Computed values

PBEsol gives La2AgAu (Amm2) a cell volume per atom of 26.9 A^3/atom.
PET-OMat-S (machine-learned potential) gives LiBaAlBi2 (I-4m2) a cell volume per atom of 30.7 A^3/atom.